Computed values

OH-terminated a-WO3 (4.1 OH/nm²) as a model for tungsten native oxide, MoF6 adsorbed, surface cell area 1.46 nm² / r2SCAN+rVV10 (remark: one patch of a glass that a learned potential made) / shortest adsorbate–surface F–H distance (F of the adsorbate, H of the surface) 1.83 Å / net Bader charge of the adsorbed molecule -0.01 e
lone iridium atom adsorbed on the (111) plane of its own fcc crystal (Ir), unreconstructed surface, larger 150-site supercell / r²SCAN (remark: not checked against measurements; uses lower magnetic states in which it wasn't relaxed) / formation energy referenced to the bulk 1.83 eV
rutile GeO2 (No. 136), Sn(Ge) center, 1 × 10²⁰ neutral defects per cubic centimeter / PBEsol (partly with r2SCAN force constants) + T-matrix and Boltzmann transport (remark: the same calculation in r2SCAN missed its lab check) / average phonon-defect scattering rate at 1.5 THz 0.23 ns⁻¹ / average phonon-defect scattering rate at 2 THz 0.79 ns⁻¹ / average phonon-defect scattering rate at 3 THz 11 ns⁻¹ / average phonon-defect scattering rate at 4 THz 72 ns⁻¹ / average phonon-defect scattering rate at 6 THz 37 ns⁻¹ / average phonon-defect scattering rate at 8 THz 58 ns⁻¹
amorphous InGaZnO4 surface bearing 6.9 OH groups per nm², reaction O-H* + Hf(NMe2)4 → O-Hf(NMe2)3* + HNMe2 (Hf(NMe2)4 = tetrakis(dimethylamido)hafnium) at a full inhibitor layer of butanethiol (bound by BuSH + OH* → C4H9S* + H2O; 5.2 per nm²), less one molecule per cell,, surface cell area 1.16 nm², p = 10 Pa / transition-state theory on HSE06-D3(BJ)//r2SCAN+rVV10 (remark: not checked against measurements; a surface atom is drawn up, over an unknown barrier; an unconfirmed saddle; one patch of a glass that a learned potential made; the slab has a lower form; with estimated vibrations) / Arrhenius activation energy at 250 °C, relative to the adsorbed state 1.56 eV / log10 of the rate constant from the adsorbed state in s⁻¹ at 250 °C -5.0 / lg(k_rev/s⁻¹), T = 250 °C 8.6 / log10 of the reactive sticking probability at 250 °C -19.2
α-cristobalite SiO2(101) with 4.9 single silanols per nm², O atom (in Cl3H2Hf2O3; bonded to H and Hf; accepting an H bond from O) of the adsorbed product of the step Hf-O-H* + HfCl4 → Hf-O-HfCl3* + HCl (earlier: HfCl4 binds at O-H and loses Cl as HCl, then H2O replaces the grafted group's Cl with OH, releasing HCl (three times)), coverage 0.61 per nm² / PBEsol ΔSCF on r2SCAN+rVV10 geometries (remark: not checked against measurements; the product may have lower forms) / O 1s binding energy shift relative to O bonded to 2 H in gas-phase H2O -1.73 eV
CHNH2* → NH2* + CH* reaction on aluminum-terminated γ-TiAl(110) / harmonic transition-state theory on RPBE//rev-vdW-DF2 / log10 of the forward rate coefficient in s⁻¹ at 200 °C 8.8 / log10 of the forward rate coefficient in s⁻¹ at 300 °C 9.6 / log10 of the forward rate coefficient in s⁻¹ at 400 °C 10.2 / lg(k_rev/s⁻¹) at 300 °C, site-normalised, unit coverages -3.2
HfO2/SiO2 bilayer on (001)-oriented Si0.75Ge0.25 epitaxially strained to the Si lattice, Ge atom (bonded to 2 Si at 2.38 to 2.39 Å and 2 Ge at 2.41 to 2.42 Å; 7.3 Å into the Si0.75Ge0.25 from the Si0.75Ge0.25/SiO2 interface at the channel's upper face) in a stack / r2SCAN ΔSCF on HSE06 geometries (remark: atoms' shifts narrowly missed their lab check; one small model of the interface; the alloy is an ordered stand-in) / Ge 2p XPS peak shift toward higher binding energy from the average position inside the Si0.75Ge0.25 -0.01 eV
the gas-phase dissociation AlH(OSiH3)⁺ → Al(OSiH3)⁺ + H / ωB97M-V//ωB97X-D3(BJ) (remark: not checked against measurements) / dissociation energy at 0 K 3.40 eV